Calculated properties

Compound  Symmetry  System  Theory  Remark  Result
Li2C2  Immm  -  r2SCAN  -  Wulff shape elongation 1.39; ECS flatness 1.12; percentage of total facet area from the dominant form in the equilibrium morphology 60 %; weighted surface energy of the Wulff shape 0.40 J/m^2; formation energy ΔE<sub>f</sub> for a 5 nm crystallite -0.036 eV per atom; particle sphericity from the Wulff construction 0.83
Sm<sub>4</sub>RhCu<sub>3</sub>  Pmm2  -  r2SCAN  -  density 8.27 g/cm³; energy above the lowest-energy combination of other phases 8 meV atom⁻¹; N(E<sub>F</sub>) 0.70 per eV per atom
LiLa<sub>2</sub>MoO<sub>6</sub>  P2<sub>1</sub>/c  double counting: following, kelvin: 600  PBEsol+DMFT at 600 K  -  percentage of magnetic-ion-derived states at the poorer edge of the DMFT gap E<sub>g</sub>, reported as 0 if E<sub>g</sub> is zero or set by a wide band 0.00 %
serpentine Ni<sub>3</sub>Ge<sub>2</sub>O<sub>5</sub>(OH)<sub>4</sub>  P31m  -  r²SCAN+U+rVV10  the magnetic order is undecided  net spin moment 0.33 μB/atom
CeIrCu  Imma  -  r2SCAN  -  V/N 17.4 A^3/atom
CuIrO<sub>4</sub>  Cmmm  neutral O vacancy (VO)  r2SCAN  -  vacancy-induced change in total magnetic moment 0.28 μB
PdRh<sub>2</sub>Se<sub>4</sub>  C2/m  -  r2SCAN  -  V/N 19.3 A^3/atom
(11-21)-oriented HfOsGe surface  P-62m  -  r2SCAN  -  E<sub>surf</sub> 1.81 J/m^2